LDA gives ordered AlP0.5As0.5 (P3m1) (at 1 GPa) a calculated band gap of 1.59 eV. PBEsol predicts that CdZn2O3 (Imm2) (remark: doubtful: the gap is so narrow that the bands may be crossed or inverted) has a calculated band gap of 0.09 eV.